{"formula": "chlorine-passivated silicon (111) surface", "case": "reaction SiH3(g) + Cl* → SiH3Cl(g) (abstraction by a radical) at a surface Si atom, periodic cell with a 1.15 nm² cross section", "xc": "r²SCAN+rVV10", "Si-Cl distance at the transition state (a bond that the reaction forms) [Å]": 2.65, "Si-Cl distance at the transition state (a bond that the reaction breaks) [Å]": 2.19}